Calculated properties

r²SCAN+rVV10 gives the band of the Si-O stretch of O bonded to Si and Ta (mixed with the Ta-O stretch of O bonded to Si and Ta; one mode per cell) at the reacting site after the step Ta-O-H* + HfCl4 → Ta-O-HfCl3* + HCl (earlier: TaCl5 binds at O-H and loses Cl as HCl, then H2O replaces the grafted group's Cl with OH, releasing HCl (four times)) on Q³ α-cristobalite SiO2(101) surface (4.9 SiOH nm⁻²) (1.6 nm² surface cell) (remark: the product may have lower forms) an average bond length for the stretching mode of 1.617 Å, an axial component of the bond's Cartesian interatomic force constant of 24.1 eV/Å² and a weight of the assigned motion in the band of 50 %.
harmonic transition-state theory on rev-vdW-DF2 predicts that the reaction NiCl2* → NiCl* + Cl* on Al-terminated NiAl(100) (remark: this method missed its lab check on barriers; it probably has a faster way to split) has a log10(k_f/s⁻¹) at 200 °C of 10.9, a log10(k_f/s⁻¹) at 300 °C of 11.3, a log10(k_f/s⁻¹) at 400 °C of 11.5, a log10 k_b (s⁻¹ per site, unit coverages) at 300 °C of 9.7 and a log10 of the reactive sticking coefficient at 300 °C of 0.0.
HISS predicts that a single arsenic vacancy near the interface of fully strained Al0.25Ga0.75As on (001)-oriented GaAs (at a depth of 5.0 Å in the Al0.25Ga0.75As from interface 1, with 1 Al + 3 Ga as nearest neighbors) (remark: one site in one model; includes a wider rearrangement of the stack; the same calculation in HSE06 missed its lab check) has a Fermi level position above the GaAs VBM where the stable charge state changes between +1 and -1 of 0.96 eV.
DFT-r2SCAN predicts that substitutional Au in diamond-cubic germanium (minimum-energy configuration at every charge state) (remark: the spin is unsure) has an acceptor level (0/-1) above E_v of 0.16 eV, a pressure coefficient of the (0/-1) transition level relative to the valence band maximum of -3 meV/GPa and a shift per unit pressure of the (0/-1) trap depth measured from the conduction band edge, E_C − E_T of 50 meV/GPa. In the lab, Ge (Fd-3m) shows a defect level above the valence band of 0.15 eV (for Au, first acceptor level).
DFT-HSE06 predicts that Mg on Hf's site next to Ta on Hf's site in HfZrO4 (Pc) (polar orthorhombic phase, Hf and Zr in alternate (001) planes, charge 0, spin 1/2, about C1 symmetry, nucleus: Zr with 7 O at 2.02 to 2.28 Å, 2.28 Å from the atom with the most spin) (remark: the isotropic part is numerically unsure by about 3 MHz; the isotropic part lacks core polarization) has an a_iso(⁹¹Zr) of 9.78 MHz.
HISS predicts that interstitial O2 in a-InGaZnO with In:Ga:Zn = 3:1:2 (remark: a learned potential made the glass; not checked against measurements, and a related check on crystals missed) has a standard deviation of the defect transition level between charge states 0 and -1 across sites neighbouring voids of 0.53 eV.
r²SCAN+rVV10 gives ZB Al0.67Sc0.33N containing 2.08% zinc and 2.08% hafnium (cation basis) (0 GPa, Al30Sc16HfZnN48 quasirandom supercell, single configuration) an effective coordination number around Al of 4.0, an average bond distance of Al to its bonded neighbors of 1.911 Å, an effective coordination number around Sc of 4.0, an average bond distance of Sc to its bonded neighbors of 2.074 Å, an effective coordination number around Zn of 4.0 and an average bond distance of Zn to its bonded neighbors of 2.049 Å.
PBE0-D3(BJ) on r²SCAN+rVV10 geometries predicts that the reaction La-O + NH3 → La-NH2 + H-O of one molecule with one La-O bond in La2Si2O7 in non-crystalline form (local geometry of one bond selected for a low transition state: length 2.36 Å, La–O–La angles involving it 109° and 110°, 7 O nearest neighbours at the attacked La, 3 La at the leaving O) (remark: a learned potential made the glass) has a calculated E_g (Γ point, unreacted cell without the molecule) of 6.59 eV and a calculated cell bandgap at the Γ point with the molecule adjacent, prior to reaction of 6.61 eV.
RPBE on r²SCAN+rVV10 geometries predicts that a short-circuited W(110)/wurtzite Al0.67Sc0.33N(0001)/W(110) capacitor (8 cation planes thick, ordered alloy with zigzag chains of the rarer cation, bcc W strained to fit the film, abrupt single-domain model, with 1/3 N removed for each outermost cation at its top interface, polarized away from the top interface) (remark: not checked against measurements; includes any change in the interface's reconstruction) has an energy change from the stoichiometric interface (relative to N2 at 0 K, uncorrected) of 1.36 eV per N removed.
HSE06 on r²SCAN geometries predicts that a Ga atom (bonded to 5 O; 2.83 Å from the defect) at an O vacancy with one H 4.0 Å away (charge -1; as H on metal; the missing O was bonded to 2 Ga and 2 Zn; the metals nearest to the vacant site are Ga at 1.3 Å, Zn at 1.8 Å, Zn at 2.1 Å, Zn at 3.2 Å and Zn at 3.4 Å) in amorphous oxide of Ga and Zn in the atomic ratio 1:1 (remark: such values missed their lab check; a learned potential made the glass; metals trap two of the electrons) has a nuclear quadrupole coupling constant C_Q of ⁷¹Ga of -22.5 MHz.
DFT-PBEsol predicts that the band of the bend of OH bonded to Ga and In (the highest in wavenumber of 3 such; one mode per cell) at the reacting site after the step O-H* + AlMe3 → O-AlMe2* + CH4 on amorphous InGaZnO4 with 6.9 OH per nm² (1.2 nm² cell) (remark: not checked against measurements; one small patch, and a learned potential made the glass; the product may have lower forms) has an out-of-plane IR intensity per cell of 3.2 km/mol.
ωB97M-V//ωB97X-D3(BJ) gives the gas-phase dissociation MgCp(OSiMe3)⁺ (rearranged) → MgCp⁺ + OSiMe3 (remark: not checked against measurements) a ΔE of dissociation at 0 K of 2.93 eV.
PBEsol ΔSCF on r²SCAN+rVV10 geometries gives a C atom (bonded to O and Co) of intact adsorbed CoCp(CO)2 on bare GaN (10-10) substrate (areal coverage of 1.01 per square nanometer) (remark: not checked against measurements; less sure, as electrons probably drifted into a level that the hole pulls down) a core-level C 1s binding-energy shift (relative to C bonded to O and Co in gaseous CoCp(CO)2) of -0.97 eV.
r²SCAN+rVV10 gives octafluorocyclobutane adsorbed on bare wurtzite ZnO(10-10) (adsorbed without dissociation, 0.75/nm²) a Q_Bader(adsorbate), net of -0.05 e and a vacuum-level change caused by the adsorbate of -0.10 eV.
r²SCAN-D4//ωB97X-D3(BJ) gives the gas-phase dissociative ionization e⁻ + CoCp(CO)(SMe2) → CoCp(SMe2) + CO⁺ + 2 e⁻ (remark: not checked against measurements; a ground state's spin is unsure) a thermochemical reaction threshold ΔE(0 K) of 15.84 eV.
rev-vdW-DF2 gives Sn3 cluster adsorbed on monolayer MoSe2 (lowest-energy structure found, unreacted with the surface) (remark: the same calculation in r2SCAN+rVV10 missed its lab check) a binding energy per atom relative to isolated adatoms (positive = bound) of 1.17 eV and a single-atom removal energy, referenced to an isolated adatom on the surface of 1.77 eV.
PBEsol ΔSCF on r²SCAN+rVV10 geometries predicts that an N atom (in Cl3H3N2W; bonded to 2 H and N; accepting an H bond from N, donating an H bond to Cl) of the adsorbed product of the step N-WCl4* + N2H4 → N-WCl3(NHNH2)* + HCl (earlier: WCl5 binds at N-H and loses Cl as HCl) on β-Si3N4(0001) surface with 6.0 NH2 and 6.0 NH groups per nm² (areal coverage of 0.67 per square nanometer) (remark: its lab check passed, but had no case like this; the product may have lower forms) has a N 1s core-level binding energy (CLBE, from the surface's pre-adsorption vacuum level, aligned to one measured peak) of 403.30 eV and a N 1s binding energy shift relative to the substrate peak of 2.75 eV.
DFT-r2SCAN predicts that a Ge atom occupying an Al lattice site neighboring a La atom occupying an Al lattice site in alpha-aluminum(III) oxide (minimum-energy configuration at every charge state) (remark: not checked against measurements) has a lowest principal value of the force dipole tensor at defect charge q = -1, Fermi level at the top of the valence band (positive when it dilates the crystal) of 22.9 eV, a middle eigenvalue of the elastic dipole tensor, charge state -1, E_F at the valence band maximum (positive for lattice expansion) of 57.2 eV and a maximum principal elastic dipole, charge -1, E_F − E_VBM = 0 (positive for expansion) of 61.8 eV.
DFT-r2SCAN predicts that an O atom (neighbours Ga at 1.84 Å (which has 4 O), Zn at 1.87 Å (4 O), In at 2.12 Å (5 O); 3.91 Å from the defect) at an O vacancy holding one H (charge -1; as H on metal; the missing O was bonded to 2 In and 1 Ga; nearest metals In at 1.6 Å, In at 2.1 Å, Ga at 2.4 Å, Zn at 3.6 Å and In at 3.9 Å) in amorphous In-Ga-Zn oxide (In:Ga:Zn = 10:1:1) (remark: such values missed their lab check; a learned potential made the glass; it may ionize in a larger cell; metals trap two of the electrons, and in HSE06 such forms are almost never as stable as charge +1) has a ¹⁷O quadrupolar coupling constant C_Q of 4.07 MHz and an asymmetry η_Q of the quadrupole coupling tensor of 0.38.
HSEsol gives Al on Si's site next to P on Si's site in HfSiO4 (I41/amd) (in its lowest form at each charge) (remark: not checked against measurements) a donor level (+1/0) above E_v of 0.36 eV, a pressure coefficient of the (+1/0) transition level relative to the valence band maximum of -4 meV/GPa and a shift per unit pressure of the (+1/0) trap depth measured from the conduction band edge, E_C − E_T of 26 meV/GPa.
optB88-vdW//rev-vdW-DF2 predicts that the reaction MoOBr4* → MoBr4* + O* on Mo/Si-terminated tetragonal MoSi2(110) (remark: this method puts whole depositions too far uphill) has an energy change of the surface reaction, each species adsorbed on its own of -0.68 eV.
binary-encounter-Bethe (BEB) theory on G0W0 levels//ωB97X-D3(BJ) gives gaseous POBr2 (name: dibromooxophosphorus) (remark: not checked against measurements) a Maxwellian electron-impact ionization rate coefficient at T_e = 2 eV of 2.8e-16 m³/s, a Maxwellian electron-impact ionization rate coefficient at T_e = 3 eV of 2.5e-15 m³/s, a Maxwellian electron-impact ionization rate coefficient at T_e = 5 eV of 1.7e-14 m³/s and a Maxwellian electron-impact ionization rate coefficient at T_e = 10 eV of 9e-14 m³/s.
DFT-PBEsol gives Mn substituting for Ni at the (111) twin boundary in MnP-type NiSi (one solute atom per 1.14 nm²) (remark: not checked against measurements; the cut leaves faces that lie above the crystal's plain ones) a Rice-Wang ΔW_sep per solute, most favorable free-surface site on either side of the fracture (< 0 embrittling) of 0.55 eV.
DFT-r2SCAN predicts that platinum cobalt oxide delafossite (remark: not checked against measurements) has an electron-phonon coupling strength λ of 0.0668, a transport e-ph coupling strength in the a direction, λ_tr,a of 0.0732, a λ_tr along the c axis of 0.0689 and an ω_log of 16.3 meV.